First-principles data

Ba2Zn6In (P-3m1)
functional: r2SCAN
interband ε2 at 3 eV: 9.6
interband ε2 at 5 eV: 3.0

Nb2VPt (P4_2/mmc)
functional: r2SCAN
interband ε2 at 3 eV: 18
interband ε2 at 5 eV: 12

La8Mg2Al (C2/m)
functional: r2SCAN
elastic constant C44: 18.0 GPa
elastic constant C55: 11.5 GPa
elastic constant C66: 16.6 GPa
elastic constant C15: -4.8 GPa
elastic constant C25: 7.8 GPa
elastic constant C35: -2.8 GPa

K2YbI4 (I4/mmm)
functional: r²SCAN+rVV10
in-plane (ab) electron effective mass: 0.33 m_0
electron effective mass along c: 6.6 m_0

Cu2AlCrO4 (P-3m1)
functional: r²SCAN+U
in-plane (ab) electron effective mass: 2.2 m_0
electron effective mass along c: 0.95 m_0

ZnMn3Cr8S16 (R3m)
functional: r2SCAN
bulk modulus: 90 GPa

NiCo3Te8 (R-3m)
functional: r²SCAN+rVV10
D(EF) with spin-orbit interaction: 0.37 per eV per atom

VMo2B2 (P4/mbm)
functional: r2SCAN
color coordinate L*: 80
CIELAB red-green coordinate a*: 0.00
color parameter b*: 6
CIELAB chroma: 6